Simulation summary

Q: What does r²SCAN give for In1 N5 W2 (P2/m)?
A: The enthalpy of formation is -0.27 eV atom⁻¹.

Task: estimate the PET-OMat, harmonic, on a structure that the potential relaxed and DFT didn't result for Mg3 N2 Se2 V1 (Cmcm).
Answer: lowest Γ-point optical phonon frequency from a machine-learned potential (negative if imaginary) 12 1/cm, ML-potential frequency of the top Gamma-point phonon excluding the LO shift 915 1/cm, minimum phonon frequency over cell-doubling q-points with a machine-learned interatomic potential (negative values denote imaginary frequencies) -27 1/cm, wavenumber of the largest imaginary mode from a machine-learned force field (written as negative, 0 if absent) -27 1/cm and MLIP maximum phonon frequency 915 1/cm